DFT results

With LDA, we obtain for a (100) slab of Pt2FeW (I4/mmm) (film thickness 7.5 Å) (remark: doubtful: it includes the strain energy of another functional's geometry) a surface energy of 2.99 J/m2.

Calculations on a (100) slab of Al3Ir (P42/mnm) (film thickness 16.3 Å) with LDA (remark: doubtful: it includes the strain energy of another functional's geometry) yield a surface energy of 2.10 J/m2.

Calculations on the (100) surface of Y2ScRh3 (Cmmm) (9.4 Å film) with HSE06 (remark: doubtful: it includes the strain energy of another functional's geometry) yield a surface energy of 1.48 J/m2.

With optB88-vdW, we obtain for a (111) slab of Rh3Ir (Pm-3m) (film thickness 6.6 Å) (remark: doubtful: it includes the strain energy of another functional's geometry) a surface energy of 2.36 J/m2.

Calculations on a (100) slab of Sc2O (I41/amd) (film thickness 10.9 Å) with vdW-DF-cx (remark: doubtful: it includes the strain energy of another functional's geometry) yield a surface energy of 1.53 J/m2.

With HSE06, we obtain for a (100) slab of Al6Au2Pd (Immm) (film thickness 6.3 Å) (remark: doubtful: it includes the strain energy of another functional's geometry) a surface energy of 1.32 J/m2.

Calculations on a (101) slab of vanadium(IV) oxide(R) (film thickness 7.2 Å) with GGA-PBEsol yield a surface energy of 1.09 J/m2.

Calculations on a (11-20) slab of Zn2BeSe2Te (P3m1) (film thickness 6.0 Å) with CHGNet 0.3.0 (machine-learned potential) yield a surface energy of 0.27 J/m2.

With GGA-PBEsol, we obtain for the (11-20) surface of HfNbCN (P3m1) (7.8 Å film) a surface energy of 3.27 J/m2.

With HSE06, we obtain for a (100) slab of MnBaPF (P4/nmm) (film thickness 5.9 Å) (remark: doubtful: it includes the strain energy of another functional's geometry) a surface energy of 1.12 J/m2.

With LDA, we obtain for the (100) surface of TiV5 (Cmmm) (6.5 Å film) (remark: doubtful: it includes the strain energy of another functional's geometry) a surface energy of 2.53 J/m2.

Calculations on a (100) slab of Ni2Pt4CoFe (I4/mmm) (film thickness 7.6 Å) with HSE12s (remark: doubtful: it includes the strain energy of another functional's geometry) yield a surface energy of 1.72 J/m2.